Y2CS(10-14) slab (P63/mmc, hexagonal)
functional: r2SCAN
surface energy σ: 1.35 J/m2

Al4SiO8 (P-4m2, tetragonal)
functional: HSE06
calculated direct gap Eg^dir: 7.42 eV
measured: Al4SiO8 (mullite, Pbam): band gap = 7.7 eV (single crystal, 2:1-mullite)

LiPdCrO4 (lithium palladium chromium oxide) (Imma, orthorhombic), gap: own, wavelength: 589, thickness: 200
functional: r²SCAN+U with independent particles and r²SCAN+U's gap, where absorption reaches 1 per μm
remark: 0.47 eV above the gap
absorption onset (α = 1 μm⁻¹): 1.50 eV

SrCu2Ge2 (strontium copper germanide) (I4/mmm, tetragonal)
functional: r²SCAN+rVV10
net spin moment: 0.00 μB/atom

Sr3LaTi4N8 (Pmm2)
functional: r2SCAN
crystal density: 5.11 g/cm3
energy above the convex hull of competing phases: 18 meV per atom
cohesive energy per atom: 5.77 eV atom⁻¹
D(EF): 0.20 per eV per atom

Hf2GeSiTe2 (Pccm, orthorhombic)
functional: r2SCAN
crystal density: 8.44 g/cm3
energy above the convex hull of competing phases: 10 meV per atom
cohesive energy per atom: 5.07 eV atom⁻¹
D(EF): 0.21 per eV per atom

BaOs2Si2 (Fddd), (111) surface
functional: r2SCAN
surface energy σ: 1.30 J/m2

GaPON2 (Cc, monoclinic), temperature: 300, grain: 20
functional: r2SCAN
c-axis phonon thermal conductivity κph at T = 300 K (Boltzmann transport equation, r²SCAN meta-GGA): 30.12 W m-1 K-1